First-principles data

the aqueous cleavage of the Si-O bond of Si(OH)F2-OSiH3 (a cluster model of SiO2) by H3PO4, 2 further explicit waters, etchant at 1 mol/L, associative path by PBE0-D3(BJ)/SMD//B3LYP-D4 (remark: this method missed its lab check; in ωB97M-V/SMD it lies below a neighboring minimum, so is no barrier from that side) => ΔG of TS2 vs. separated reactants (H transfer, 25 °C) 42.7 kJ/mol, Gibbs free energy change from the isolated reactants to transition state 3 (silicon–oxygen bond scission) at 25 °C 44.4 kJ/mol
Ge–Ge bond oxidation in Ge(OH)F2-GeH3 (a germanium cluster model) by H2O2 in aqueous solution, 3 further explicit waters, etchant at 1 mol/L, multistep oxidation by LC-ωPBE-D3(BJ)/SMD//B3LYP-D4 (remark: this method missed its lab check; in ωB97M-V/SMD it lies below a neighboring minimum, so is no barrier from that side) => ΔG of TS2 vs. separated reactants (H transfer, 25 °C) 52.0 kJ/mol
the aqueous cleavage of the Ge-O bond of GeH2(GeH3)-OH (a cluster model of germanium) by HF, 3 further explicit waters, etchant at 1 mol/L, associative path by LC-ωPBE-D3(BJ)/SMD//B3LYP-D4 (remark: this method missed its lab check; no saddle was found, so a constrained structure stands in for it) => Gibbs energy at 25 °C of the second transition state, where the germanium–oxygen bond breaks, referenced to infinitely separated reactants 14.2 kJ/mol
aqueous cleavage of the Si-O bond of Si(OH)3-OC2H5 (a cluster model of deposited SiO2) by water, 3 further explicit waters, in pure water, associative path by PBE0-D3(BJ)/SMD//B3LYP-D4 (remark: this method missed its lab check; in ωB97M-V/SMD it lies below a neighboring minimum, so is no barrier from that side) => ΔG‡ of TS2 (2 H transfers) measured from the separated reactants at 25 °C 82.4 kJ/mol, Gibbs energy ΔG of transition state 3 (involving 2 hydrogen transfers) at 25 °C referenced to the reactants at infinite separation 84.8 kJ/mol, G_rel of the 4th TS (Si–O bond-breaking step, 25 °C, separated reactants as reference) 57.9 kJ/mol
F⁻-induced scission of the Si-Cl bond of the halogen-etched Si model cluster SiH(SiH3)2-Cl in water, 3 further explicit waters, etchant at 1 mol/L, associative path by PBE0-D3(BJ)/SMD//B3LYP-D4 (remark: this method missed its lab check; no saddle was found, so a constrained structure stands in for it) => Gibbs energy at 25 °C of the second transition state, where the silicon–chlorine bond breaks, referenced to infinitely separated reactants -19.7 kJ/mol
the aqueous oxidation of the Si-C bond of Si(OSiH3)(OH)2-CH3 (a cluster model of a low-k organosilicate) by peracetic acid, 3 further explicit waters, etchant at 1 mol/L, multistep oxidation by ωB97M-V/C-PCM//B3LYP-D4 (remark: this method missed its lab check; probably too high, as this functional overestimates saddles with a long O-O bond) => Gibbs energy of the second transition state relative to the separated reactants (C-O forms, Si-C breaks, O-O breaks and 3 H transfers, 25 °C) 168.9 kJ/mol
scission of the Sn-O linkage in Sn(OH)3-OIn(OH)2(H2O), a cluster model for an oxide containing In, Ga, Zn or Sn such as IGZO or ITO, by H3PO4 in water, 3 further explicit waters, etchant at 1 mol/L, a path on which the metal first binds the new group by PBE0-D3(BJ)/SMD//B3LYP-D4 (remark: this method missed its lab check; in ωB97M-V/SMD it lies below a neighboring minimum, so is no barrier from that side; includes the metal's uptake of water; the metal may hold too few waters; forms with a further bridge, which can be much lower, were left out) => ΔG of TS2 vs. separated reactants (H transfer, 25 °C) -93.6 kJ/mol
cleavage of the Si–O bond by HF in water for the SiF3-OSi(OH)3 cluster model of SiO2, no further explicit waters, etchant at 1 mol/L, associative path by DLPNO-CCSD(T)/CBS//B3LYP-D4 plus ωB97M-V/SMD solvation (remark: this method missed its lab check; no saddle was found, so a constrained structure stands in for it) => Gibbs energy at 25 °C of the second transition state, where the silicon–oxygen bond breaks, referenced to infinitely separated reactants 17.9 kJ/mol
oxidation of the Ge–Si bond in GeH(OH)2-SiH3 (a cluster model of SiGe) by aqueous H2O2 in the presence of HCl, 3 further explicit waters, etchant at 1 mol/L, its parts already together, multistep oxidation by LC-ωPBE-D3(BJ)/SMD//B3LYP-D4 (remark: this method missed its lab check; no saddle was found, so a constrained structure stands in for it) => Gibbs energy at 25 °C of the second transition state, where the germanium–silicon bond breaks, referenced to infinitely separated reactants 82.0 kJ/mol
aqueous cleavage of the Si-O bond of SiF-O at a bridgehead of the cage Si(OSiH2O)3SiH (a cluster model of SiO2) by HF, 3 further explicit waters, etchant at 1 mol/L, associative path by ωB97M-V/C-PCM//B3LYP-D4 (remark: this method missed its lab check; in ωB97M-V/SMD it lies below a neighboring minimum, so is no barrier from that side) => ΔG of TS2 vs. separated reactants (H transfer, 25 °C) 44.3 kJ/mol
the aqueous cleavage of the W-N bond of WO2(OH)-NHWO2OH (a cluster model of the oxidised surface of a nitride of W) by HF, 3 further explicit waters, etchant at 1 mol/L, a path on which the metal first binds the new group by PBE0-D3(BJ)/SMD//B3LYP-D4 (remark: this method missed its lab check; in ωB97M-V/SMD it lies below a neighboring minimum, so is no barrier from that side; includes the metal's uptake of water; the metal may hold too few waters; forms with a further bridge, which can be much lower, were left out) => free-energy change from the separated reactants to the second transition state (W–N bond scission accompanied by hydrogen transfer) at 25 °C -9.5 kJ/mol
oxidation of SiH2(OH)-SiH3 (a cluster analogue of silicon) at its Si-Si linkage by H2O2 plus HCl in aqueous media, 3 further explicit waters, etchant at 1 mol/L, its parts already together, multistep oxidation by ωB97M-V/C-PCM//B3LYP-D4 (remark: this method missed its lab check; in ωB97M-V/SMD it lies below a neighboring minimum, so is no barrier from that side) => ΔG of TS2 vs. separated reactants (H transfer, 25 °C) 31.3 kJ/mol
the aqueous cleavage of the Si-Br bond of SiH3-Br by HF, 3 further explicit waters, etchant at 1 mol/L, associative path by ωB97M-V/SMD//B3LYP-D4 (remark: this method missed its lab check; no saddle was found, so a constrained structure stands in for it) => Gibbs energy at 25 °C of the second transition state, where the silicon–bromine bond breaks, referenced to infinitely separated reactants -6.9 kJ/mol
the aqueous cleavage of the B-O bond of B(OH)F-OSi(OH)3 (a cluster model of borosilicate glass) by water (helped by NH3), 3 further explicit waters, etchant at 1 mol/L, associative path by ωB97M-V/C-PCM//B3LYP-D4 (remark: this method missed its lab check; in ωB97M-V/SMD it lies below a neighboring minimum, so is no barrier from that side) => ΔG of TS2 vs. separated reactants (H transfer, 25 °C) 4.1 kJ/mol
wet-etch step in which aqueous OH⁻ breaks the Si-Ge bond of the SiGe cluster model Si(GeH3)(SiH3)(OH)-GeH3, 3 further explicit waters, etchant at 1 mol/L, associative path by ωB97M-V/C-PCM//B3LYP-D4 (remark: this method missed its lab check; no saddle was found, so a constrained structure stands in for it) => Gibbs energy at 25 °C of the second transition state, where the silicon–germanium bond breaks, referenced to infinitely separated reactants -0.8 kJ/mol
the aqueous cleavage of the Si-Si bond of SiH(SiH3)2-SiH3 (a cluster model of silicon) by F⁻, 4 further explicit waters, etchant at 1 mol/L, associative path by DLPNO-CCSD(T)/CBS//B3LYP-D4 plus ωB97M-V/SMD solvation (remark: this method missed its lab check; no saddle was found, so a constrained structure stands in for it) => G(TS2) − G(separated reactants) for the Si–Si bond-breaking step at 25 °C 116.1 kJ/mol, G(TS3, Si-O forming) − G(separated reactants) at 25 °C 118.0 kJ/mol
the aqueous oxidation of the Ga-P bond of Ga(OH)2(H2O)-PH2 (a cluster model of GaP) by Cl2, 3 further explicit waters, etchant at 1 mol/L, multistep oxidation by LC-ωPBE-D3(BJ)/SMD//B3LYP-D4 (remark: this method missed its lab check; in ωB97M-V/SMD it lies below a neighboring minimum, so is no barrier from that side; includes the metal's uptake of water; the metal may hold too few waters) => Gibbs energy at 25 °C of the second transition state, where the gallium–phosphorus bond breaks, referenced to infinitely separated reactants -225.8 kJ/mol
aqueous-phase acid hydrolysis by H3O⁺ of the Si–O linkage in gallium silicate modeled as the cluster SiF3-OGa(OH)2(H2O), 3 further explicit waters, etchant at 1 mol/L, associative path by r²SCAN-D4/SMD//B3LYP-D4 (remark: this method missed its lab check; in ωB97M-V/SMD it lies below a neighboring minimum, so is no barrier from that side; includes the metal's uptake of water; the metal may hold too few waters; forms with a further bridge, which can be much lower, were left out) => ΔG of TS2 vs. separated reactants (H transfer, 25 °C) -6.2 kJ/mol
Si–H bond cleavage in the silicon cluster model Si(SiH3)3-H by HF2⁻ in aqueous solution, 1 further explicit water, etchant at 1 mol/L, associative path by LC-ωPBE-D3(BJ)/SMD//B3LYP-D4 (remark: this method missed its lab check; no saddle was found, so a constrained structure stands in for it; with so few waters the separated reactants lie too high, so the etchant seems too reactive) => ΔG(TS2, Si–H cleavage + H transfer) vs. separated reactants at 25 °C 97.1 kJ/mol
cleavage of the Hf–O bond by H3PO4 in water for the Hf(OH)3-OHf(OH)3 cluster model of HfO2, 6 further explicit waters, etchant at 1 mol/L, a path on which the metal first binds the new group by ωB97M-V/C-PCM//B3LYP-D4 (remark: this method missed its lab check; no saddle was found, so a constrained structure stands in for it; includes the metal's uptake of water; the metal may hold too few waters; forms with a further bridge, which can be much lower, were left out) => Gibbs energy at 25 °C of the second transition state, where the hafnium–oxygen bond breaks, referenced to infinitely separated reactants -150.2 kJ/mol
In-O bond-breaking reaction in wet etching of In silicate (cluster model [In(OH)3-OSi(OH)3]⁻) by aqueous H3PO4, 3 further explicit waters, etchant at 1 mol/L, a path on which the metal first binds the new group by ωB97M-V/C-PCM//B3LYP-D4 (remark: this method missed its lab check; in ωB97M-V/SMD it lies below a neighboring minimum, so is no barrier from that side; includes the metal's uptake of water; the metal may hold too few waters; forms with a further bridge, which can be much lower, were left out) => ΔG of TS2 vs. separated reactants (H transfer, 25 °C) -74.1 kJ/mol
Si-Si back-bond oxidation of corner Si(OH)-Si on an H-saturated Si10 cluster mimicking a (111) silicon face, by H2O2 and NH3 in water, 3 further explicit waters, etchant at 1 mol/L, its parts already together, multistep oxidation by r²SCAN-D4/SMD//B3LYP-D4 (remark: this method missed its lab check; no saddle was found, so a constrained structure stands in for it; in ωB97M-V/SMD it lies below a neighboring minimum, so is no barrier from that side) => G(TS2) − G(separated reactants) for the Si–Si bond-breaking step at 25 °C 59.8 kJ/mol
the aqueous cleavage of the Ti-O bond of TiF3-OSi(OH)3 (a cluster model of a silicate of Ti) by H2O2 (keeping its O-O bond), 3 further explicit waters, etchant at 1 mol/L, a path on which the metal first binds the new group by ωB97M-V/C-PCM//B3LYP-D4 (remark: this method missed its lab check; in ωB97M-V/SMD it lies below a neighboring minimum, so is no barrier from that side; includes the metal's uptake of water; the metal may hold too few waters; forms with a further bridge, which can be much lower, were left out) => ΔG of TS2 vs. separated reactants (H transfer, 25 °C) -12.5 kJ/mol, G_rel of the 3rd TS (H transfer, T = 25 °C, zero at separated reactants) -22.8 kJ/mol, Gibbs free energy of the fourth transition state (H transfer) relative to the separated reactants at 25 °C -28.2 kJ/mol
aqueous oxalic acid attack on the Zn-O bond joining Zn(OH)(H2O)2 and OZn(OH)(H2O)2 in a cluster model of an In/Ga/Zn/Sn oxide like IGZO or ITO, 3 further explicit waters, etchant at 1 mol/L, a path on which the metal first binds the new group by ωB97M-V/SMD//B3LYP-D4 (remark: this method missed its lab check; no saddle was found, so a constrained structure stands in for it; includes the metal's uptake of water; the metal may hold too few waters; forms with a further bridge, which can be much lower, were left out) => Gibbs free energy of TS2 (Zn–O bond formation) relative to the separated reactants at 25 °C -85.1 kJ/mol